First-principles data

Sr3MgHF7 (Amm2) was studied in PBEsol, where its cell volume per atom equals 14.5 Å3/atom.

MgIn2HfO6 (P-3m1) (+1.5% uniaxial strain along [11-20]) was studied in PBEsol, where its computed E_gap equals 1.47 eV.

Within HSE06@PBE, Au1 Ir1 Sn2 Zr2 (R3m) is found to have a computed lowest direct bandgap of 1.943 eV.

Within PBE+U, HoGd2Cu4Ga4 (C2/m) is found to have a lattice parameter a of 15.53 Å, a unit cell dimension b of 4.320 Å, a cell length c of 6.634 Å and an interaxial angle β in the conventional cell of 113.1 degrees.

In experiments on Al1 Co1 (Pm-3m), the formation enthalpy is -110 kJ/mol. Within r2SCAN, Al1 Co1 (C2/m) (FM spin arrangement) (remark: doubtful: it includes the strain energy of another functional's geometry) is found to have a formation energy from the elements of -0.30 eV/atom.

Within RPBE, Cd1 O2 Sn1 (P4/nmm) is found to have a N(E) within ~0.2 eV of EF of 0.193 states/eV per atom.

Ni3 Pd1 (R-3m) (treated as non-magnetic) was studied in PBE, where its lattice parameter a equals 2.604 Å, its cell length c equals 49.53 Å, its volumetric mass density equals 9.677 g/cm^3 and its average nearest-neighbor distance ⟨dNN⟩ equals 2.514 Å.

Ba2 O6 Ta1 Y1 (Fm-3m) was studied in LDA (remark: doubtful: it includes the strain energy of another functional's geometry), where its formation energy from the elements equals -3.67 eV/atom.

Ba1 O6 Sr1 Zr2 (P4/mmm) (+1.5% [100] uniaxial strain) was studied in rigid-ion Morse (force field), where its cell volume per atom equals 14.7 Å3/atom.

Within vdW-DF-cx, a freestanding sheet of Mo1 Pd1 Se6 Ti1 (in-plane εxx = εyy = +1.2%) is found to have a N(E) within ~0.2 eV of EF of 0.247 states/eV per atom.

Within PET-OMAD-S+D3(BJ) (machine-learned potential), TiSnS4 (P3m1) is found to have a lowest zone-center optical phonon frequency (negative if imaginary) of 37.36 cm^-1.

Within PBE, Hf3 Nb1 O8 (Pmm2) (-2.25% [001] uniaxial strain) is found to have a lattice parameter a of 3.595 Å, a unit cell dimension b of 7.180 Å, a cell length c of 5.082 Å, a volumetric mass density of 9.576 g/cm^3, an average nearest-neighbor distance ⟨dNN⟩ of 2.061 Å and a distance from niobium to the closest atom in its first coordination shell of 2.042 Å.

Within GFN1-xTB (tight binding), Hf1 N8 Ti7 (P2/m) is found to have a bulk elastic modulus of 226 GPa.

Within r2SCAN, As1 B6 N5 (Cm) (at a pressure of 4 GPa) is found to have a longest As–neighbour distance in the first coordination sphere of 1.902 Å and a change in cell volume of -1.336 %.

Mo4CP2 (P-62m) was studied in BLYP, where its N(E) within ~0.4 eV of EF equals 0.633 states/eV per atom.

Within optB88-vdW, TiYAl2O6 (P4/mmm) is found to have a magnetization M of 0.10 μB/atom.

Within PET-MAD-S 1.6 (machine-learned potential), Ca1 In2 Si2 (P4mm) (biaxially strained by +2% in the (001) plane) is found to have a strain-induced change in total energy of 5.671 meV/atom and an avg. in-plane stress (+ = tension) of 1.555 GPa.

S1 Se1 Sn1 (P3m1) was studied in r2SCAN+rVV10, where its Voigt–Reuss–Hill shear modulus equals 20.43 GPa, its VRH Young's modulus equals 50.98 GPa, its C11 equals 121.7 GPa, its C12 equals 33.31 GPa and its C13 equals 11.41 GPa.

When As1 Na3 (P63/mmc) is measured, the density is 2.36 g/cm³ and a = 5.098, c = 9 Å (AsNa3 type (hP8)). Within PBEsol, As1 Na3 (P63/mmc) is found to have a volumetric mass density of 2.424 g/cm^3, an average nearest-neighbor distance ⟨dNN⟩ of 2.935 Å, a lattice parameter a of 5.037 Å, a cell length c of 8.970 Å and an average distance from the As site to its 11 nearest neighbors of 3.122 Å.

Within HSE06, a freestanding sheet of Br1 Ga1 S1 (constrained to the CrSBr lattice) is found to have a VBM depth below vacuum of 6.40 eV.

C1 Ge3 Si3 Sn1 (Pmm2) was studied in LDA, where its N(E) within ~0.2 eV of EF equals 0.128 states/eV per atom.

Ge3 Si1 (P-3m1) (+1.6% [0001] uniaxial strain) was studied in PBE, where its lattice parameter a equals 4.004 Å, its cell length c equals 13.39 Å, its volumetric mass density equals 4.396 g/cm^3, its average nearest-neighbor distance ⟨dNN⟩ equals 2.463 Å, its distance from germanium to the closest atom in its first coordination shell equals 2.452 Å and its longest Ge–neighbour distance in the first coordination sphere equals 2.522 Å.

gray tin (Sn) (biaxially strained by +0.5% in the (111) plane) was studied in MACE-MPA-0 (machine-learned potential), where its strain-induced change in total energy equals 0.275 meV/atom and its avg. in-plane stress (+ = tension) equals 0.244 GPa.

Dy2LaCo13Si2 (P6/mmm) was studied in PBE, where its cell volume per atom equals 14.1 Å3/atom.